Ni4CuAgIn6 (space group P2/m) / r2SCAN / average distance from the Cu site to its 10 nearest neighbors 2.661 Å
monoclinic ordered FeCu2Se0.5S1.5 (space group Cm, No. 8) / r2SCAN / average distance from the Cu site to its 10 nearest neighbors 2.658 Å